When Bᵢ in ruthenium [#194] is calculated with r2SCAN (remark: not checked against measurements), the formation energy above that of the most favorable B site is 0.00 eV. When boron displaced off-center from the cobalt lattice site in cobalt monosilicide [#198] is calculated with r2SCAN (remark: not checked against measurements), the formation energy relative to the most stable B site in the extreme Co-rich limit, where a native defect has zero formation energy is 3.94 eV, the formation energy relative to the most stable B site in the extreme Si-rich limit, where a native defect has zero formation energy is 0.59 eV and the relative formation energy of B (most stable site = 0) at chemical potentials midway between the two limits is 2.26 eV. When boron displaced off-center from the nickel lattice site in dinickel silicide [#62] (Ni 4c site with nearest-neighbor Si at 2.29 Å) is calculated with r2SCAN (remark: not checked against measurements; a host atom left its site as it relaxed), the formation energy relative to the most stable B site in the extreme Ni-rich limit, where a native defect has zero formation energy is 2.99 eV, the formation energy relative to the most stable B site in the extreme Si-rich limit, where a native defect has zero formation energy is 0.00 eV and the relative formation energy of B (most stable site = 0) at chemical potentials midway between the two limits is 1.31 eV. We ran RPBE on B(Co) in cobalt disilicide [#225] (remark: not checked against measurements) and found that its formation energy relative to the most stable B site in the extreme Co-rich limit, where a native defect has zero formation energy is 0.00 eV, its formation energy relative to the most stable B site in the extreme Si-rich limit, where a native defect has zero formation energy is 0.00 eV and its relative formation energy of B (most stable site = 0) at chemical potentials midway between the two limits is 0.00 eV. When substitutional boron in copper (Cu) [No. 225] is calculated with RPBE (remark: not checked against measurements), the formation energy above that of the most favorable B site is 0.44 eV. When Bᵢ in rhodium silicide [#62] is calculated with RPBE (remark: not checked against measurements), the formation energy relative to the most stable B site in the extreme Rh-rich limit, where a native defect has zero formation energy is 1.58 eV, the formation energy relative to the most stable B site in the extreme Si-rich limit, where a native defect has zero formation energy is 0.00 eV and the relative formation energy of B (most stable site = 0) at chemical potentials midway between the two limits is 0.16 eV.